Computed values

r2SCAN+rVV10 predicts that an inhibitor layer of butyl(dimethylamino)dimethylsilane (bound by SiMe2(nBu)(NMe2) → SiC8H20N* + ½ H2) on bare tungsten(110) (A = 1.48 nm², θ = 0.7 molecules nm⁻²) has a mean Si-W bond length to the surface of 3.17 Å, a mean C-W bond length to the surface of 2.37 Å, a mean N-W bond length to the surface of 2.37 Å, a mean Bader (QTAIM) charge of a molecule's largest adsorbed fragment of -0.66 e and a Δμ_z of the cell relative to the uninhibited surface, with z along the outward normal and positive meaning positive end outward of 0.96 e Å. rev-vdW-DF2 predicts that CH3I* on Si-terminated t-WSi2(112) (remark: this method missed its lab check) has an adsorbate binding energy (negative = attractive) of -0.53 eV and a formation energy referenced to gas-phase CH4, HI and H2 of 0.13 eV. r2SCAN gives an O atom (neighbours Ga at 1.86 Å (which has 3 O), In at 2.14 Å (5 O), In at 2.16 Å (6 O); 2.9 Å from the defect) at an O vacancy (charge +1; the missing O was bonded to 1 In, 1 Ga and 2 Zn; nearest metals Ga at 1.8 Å, Zn at 2.2 Å, Zn at 2.3 Å, In at 2.5 Å and Zn at 3.5 Å) in amorphous multicomponent oxide with In, Ga and Zn cations in a mole ratio of 2:1:3 (remark: not checked against measurements; a learned potential made the glass; this form is never the stable one in HSE06) a ¹⁷O Fermi contact term of -39.7 MHz, a principal ¹⁷O HFCC (smallest in magnitude) of -31.2 MHz, an intermediate-magnitude principal component of the oxygen-17 hyperfine interaction of -31.6 MHz and a largest-magnitude principal component of the oxygen-17 hyperfine interaction of -56.2 MHz. r2SCAN predicts that a Ga atom (bonded to 5 O; 3.63 Å from the defect) at an O vacancy holding one H (charge -1; as H on metal; the missing O was bonded to 1 In and 3 Zn; nearest metals In at 1.6 Å, In at 1.8 Å, Zn at 2.0 Å, Zn at 3.6 Å and In at 3.9 Å) in amorphous InGaZnO4 generated with a cooling rate of 270 K/ps (remark: such values missed their lab check; a learned potential made the glass; metals trap two of the electrons, and in HSE06 such forms are almost never as stable as charge +1; includes a lasting rearrangement of the glass) has a ⁷¹Ga quadrupolar coupling constant C_Q of 16.2 MHz and an EFG tensor asymmetry of 0.85. rev-vdW-DF2 gives a parallel bilayer of MoSe2 in AbA BcB stacking (at +4% biaxial strain, sites lettered from the bottom, anions in capitals) (remark: not checked against measurements) a potential step (top vacuum minus bottom vacuum) of -68.5 mV, a frequency of the shearing vibration between rigid layers of 18.8 cm-1, a layer-breathing phonon frequency with the layers treated as rigid of 30.8 cm-1, an energy spacing between the highest and second-highest valence bands at K of 75 meV and an interlayer electrostatic potential difference (top minus bottom, averaged over each layer's atoms) of -66.7 mV. PBEsol on rescaled r2SCAN geometries predicts that the interstitial-substitutional H-S pair (S on the Cu site) in Cu [Fm-3m, #225] (supercell size: 108 sites) (remark: not checked against measurements; only an order of magnitude, with no vibrational entropy) has a base-10 logarithm of the mass-action constant for pair formation at 100 °C (dilute solution, concentrations per host atom) of 1.0 and a base-10 logarithm of the mass-action constant for pair formation at 400 °C (dilute solution, concentrations per host atom) of 1.0. transition-state theory on HSE06-D3(BJ)//r2SCAN+rVV10 gives the etch step (*C)3SiH + HF(g) + H2O(g) → (*C)3SiF + H2(g) + H2O(g) (HF replacing H, with H2O as the proton's relay) on hydrogen-terminated 4H-SiC(0001) with one Si-H bond per top-layer Si atom (cell area 0.98 nm²) (remark: r2SCAN+rVV10 missed its lab check on barriers; on the hexagonally stacked one of this polytype's two terraces) a log10 of the elementary-step rate constant in s⁻¹ from the adsorbed state at T = 25 °C of -14.6, a log10 of the elementary-step rate constant in s⁻¹ from the adsorbed state at T = 250 °C of -4.1 and a log10 of the elementary-step rate constant in s⁻¹ from the adsorbed state at T = 600 °C of 1.4. r2SCAN-D4//PBE0-D3(BJ) predicts that the gas-phase reaction Ta(O)Et3 → Ta(O)Et2 + Et has a ΔH_diss(298 K) of the bond of 286.4 kJ mol⁻¹. B3LYP-D4/C-PCM gives the second transition state in the aqueous cleavage of the Si-O bond of Si(OSiH3)2(CH3)-OSiH3 (a cluster model of a low-k organosilicate) by water (helped by H2SO4) (3 further explicit waters, etchant at 1 mol/L, its parts already together, associative path; at this point: Si-O breaks and H transfer) a length of the Si–O bond to the leaving group of 2.250 Å and an imaginary frequency magnitude of 76 cm-1. RPBE + Boltzmann transport predicts that FeB-type TiSi (remark: the same calculation in r2SCAN missed its lab check) has an a-axis phonon-limited resistivity at 373 K of 30.2 μΩ·cm, an electron-phonon resistivity at 373 K along [010] of 30.0 μΩ·cm, a phonon-limited electrical resistivity along c at 373 K of 29.2 μΩ·cm and a direction-averaged phonon-limited resistivity at 373 K of 29.8 μΩ·cm. optB86b-vdW on r2SCAN geometries predicts that Sn solute in TiSi2 (titanium silicide) [Fddd, #70] (rich limits from the elemental reference phases or the onset of spontaneous vacancy formation, neglecting secondary compound phases) (remark: the same calculation in r2SCAN missed its lab check) has an equilibrium activation energy Q for diffusion via Si vacancies in the Ti-rich limit, measured from its lowest-energy site of 2.13 eV and an equilibrium activation energy for diffusion by the Si vacancy mechanism, relative to its most stable site (Si-rich limit) of 2.96 eV. RPBE ΔSCF on r2SCAN+rVV10 geometries gives a Cl atom (in CH3AlCl; bonded to Al, and to Si of the surface) of reacted AlMe2Cl (split into CH3AlCl (on Co and Si) and CH3 (on Si)) on CoSi2(111) (bare, Si-Co-Si termination) (adsorption density 0.91 nm⁻²) (remark: not checked against measurements; other products may be lower) a core-level Cl 2p3/2 binding-energy shift (relative to Cl bonded to Al in gaseous AlMe2Cl, after adding the adsorbate-free surface's work function) of -1.15 eV. CCSD(T)//ωB97X-D3(BJ) gives ligand exchange between TaCl5 and SiH3N(CH3)2 to give Ta(N(CH3)2)Cl4 and SiH3Cl in the gas phase (remark: not checked against measurements) a reaction enthalpy ΔH_r (298 K) of -44.1 kJ mol⁻¹. HSE06-D3(BJ)//r2SCAN+rVV10 gives the reaction Hf(CH3COO)* + 3 F* → Hf vacancy + HfF3(CH3COO)(g) at a top Hf atom (originally bonded to 6 F) on HfF4 (100) surface (1.52 nm² supercell) (remark: not checked against measurements) an energy required for desorption of the etch product of 4.09 eV. rev-vdW-DF2 predicts that AlCl3 on the unpassivated, Ti-terminated (111) surface of TiN (associative (non-dissociative) adsorption at 1.08 nm⁻²) (remark: the same calculation in r2SCAN+rVV10 missed its lab check; counts from the monomer, though the vapour can be largely dimers; at best metastable, as a reacted form is lower in r2SCAN+rVV10) has an electronic adsorption energy ΔE_ads, exothermic negative of -2.91 eV. r2SCAN+rVV10 predicts that a substrate-free Hf0.5Zr0.5O2 film with a thickness of 12 cation layers, cut parallel to the (011) plane of the polar Pca21 crystal (c-axis polarization, alternating hafnium and zirconium planes, uptake of 1 OH⁻ per 37 Å² on the positive face and as many H⁺ on the negative face) (remark: not checked against measurements) has a polar displacement at the film centre normalised to bulk, projected on the bulk polarisation direction of 104 %, a magnitude of the cation off-centring relative to the anions, parallel to the surface, at the centre of the film of 0.204 Å and a surface-normal component of the polar displacement at mid-thickness (cations vs. anions, toward the positive face) of 0.219 Å. scalar-relativistic r2SCAN gives an isolated pair of neutral Li and C atoms (lowest electronic state found, head-on collision, by centre-of-mass energy) (remark: not checked against measurements) a minimum interatomic separation R_min in a collision at 1 eV of 1.265 Å, a minimum interatomic separation R_min in a collision at 3 eV of 1.172 Å, a minimum interatomic separation R_min in a collision at 10 eV of 0.920 Å, a minimum interatomic separation R_min in a collision at 30 eV of 0.640 Å, a minimum interatomic separation R_min in a collision at 100 eV of 0.4189 Å and a minimum interatomic separation R_min in a collision at 300 eV of 0.2661 Å. rev-vdW-DF2 gives acetic acid adsorbed on bare Ru(0001) (coverage 0.99 per nm², intact) a length of the shortest adsorbate-to-surface O-Ru bond of 2.15 Å. HSE06-D3(BJ)//r2SCAN+rVV10 gives the reaction NH3(g) → NH2* + H* (dissociative adsorption; NH2 goes to the Al rest atom and H to the Al adatom) at an adatom and the nearest rest atom (bare Al and bare Al) on clean AlN(0001) (2×2) Al-adatom surface (cell area 1.00 nm²) (remark: its k-points omit Γ, so the gap may be too wide) a calculated energy gap of the unreacted thin slab including surface states of 1.88 eV, an E_HOMO − E_vac of the slab before the reaction step of -4.66 eV, a slab LUMO energy relative to vacuum before the reaction step of -2.78 eV, a calculated E_gap (thin slab, incl. surface states, TS) of 1.81 eV and a calculated thin-slab E_g including surface states in the adsorbed-product state of 1.64 eV. PBEsol ΔSCF on r2SCAN+rVV10 geometries predicts that an N atom (bonded to 2 C and Si, and to Zr of the surface) of intact adsorbed SiMe3(NMe2) on ZrO2(-111) (monoclinic, hydroxylated, bridging OH at 4.5 nm⁻²) (adsorption density 0.75 nm⁻²) (remark: not checked against measurements; a bond of the surface opens) has a XPS chemical shift of N 1s with respect to N bonded to 2 C and one Si in gaseous (dimethylamino)trimethylsilane of -0.22 eV. PBE0-D3(BJ)/SMD//B3LYP-D4 with no outer waters gives the reaction [Ru(OH)4(H2O)2] + H2O2 ⇌ [Ru(HO2)(OH)3(H2O)2] + H2O in aqueous solution (ligand, in any protonation state: peroxide) (remark: not checked against measurements, and ωB97M-V/SMD's mean absolute error on binding constants is 8.1 log units) a log K_eq at 25 °C of 5.0. ωB97M-V//ωB97X-D3(BJ) gives gaseous Co(O)H (name: hydridooxocobalt) (remark: the triplet is spin-contaminated, so the true gap may differ much) a quintet-to-triplet electronic energy change of 0.42 eV. r2SCAN+rVV10 predicts that adsorption system of NH2 on hydroxylated HfO2(001) (monoclinic phase), 7.6 bridging OH nm^-2 (associative (non-dissociative) adsorption at 0.95 nm⁻²) has a surface deformation energy of 0.22 eV, an E_def(adsorbate) of 0.03 eV, an interaction energy of adsorbate and substrate frozen in their adsorbed geometries of -1.29 eV, a non-local dispersion part of the adsorption energy of -0.16 eV, an adsorption ΔZPE of 0.13 eV and an ω_max of the adsorbate (harmonic) of 3545 cm-1. r2SCAN+rVV10 predicts that monoclinic (P21/c) Hf0.5Zr0.5O2 with Y on 6.25% of the cation sites and compensating vacancies on 1.56% of the O sites (clamped to the polar phase's (111) plane at 0% biaxial strain, in its own lowest orientation, one quasi-random Hf15Zr15Y2O63 cell) (remark: the monoclinic phase is strongly distorted) has an effective coordination number of O of 3.2 and a mean interatomic distance from O to its bonded neighbors of 2.133 Å.